First-principles data

Calculations on boron subarsenide (B6As) (+1.5% shear strain between [0001] and [11-20]) with MS2 yield a hole mass (harmonic mean over directions) of 0.577 m_e, an energy relative to the unstrained cell of 1.211 meV/atom and a shear stress of 2.815 GPa.